Computed values

crystal & space group & case & method & fundamental gap from one-shot GW on top of r2SCAN with SOC included [eV] & splitting between majority- and minority-spin CBMs in r²SCAN-based G0W0 with spin-orbit interaction [eV] & r2SCAN+G0W0+SOC separation between the conduction band edge and the lowest unoccupied d state [eV] \\
\hline
CdMn3O4 & Pm-3m & start: r²SCAN & spin-polarised G₀W₀@r²SCAN (with PBE+U's spin-orbit coupling added) & 2.19 & 0.00 & 2.93 \\
CdI2-type titanium dichloride & #164 & start: r²SCAN & spin-polarised G₀W₀@r²SCAN (with PBE+U's spin-orbit coupling added) & 1.98 & 0.00 & 0.00 \\
CrRh2VO6 & #146 & start: r²SCAN & spin-polarised G₀W₀@r²SCAN (with PBEsol+U's spin-orbit coupling added) & 1.22 & 0.20 & 0.00 \\
ilmenite CoMnO3 & - & start: r²SCAN & spin-polarised G₀W₀@r²SCAN (with PBEsol+U's spin-orbit coupling added) & 0.99 & 0.32 & 0.00 \\
cubic perovskite AgNiF3 & - & start: r²SCAN & spin-polarised G₀W₀@r²SCAN (with PBE+U's spin-orbit coupling added) & 3.39 & 0.00 & 2.70 \\
titanite-type MnSi2O5 & - & start: r²SCAN & spin-polarised G₀W₀@r²SCAN (with PBEsol+U's spin-orbit coupling added) & 6.56 & 0.00 & 0.00 \\
ZnVF4 & #109 & start: r²SCAN & spin-polarised G₀W₀@r²SCAN (with PBE+U's spin-orbit coupling added) & 3.68 & 0.00 & 2.66 \\
elpasolite Rb2KFeF6 & - & start: r²SCAN & spin-polarised G₀W₀@r²SCAN (with PBE+U's spin-orbit coupling added) & 6.69 & 1.66 & 0.00 \\
CsNiO2 & #122 & start: r²SCAN & spin-polarised G₀W₀@r²SCAN (with PBE+U's spin-orbit coupling added) & 1.66 & 0.00 & 0.00 \\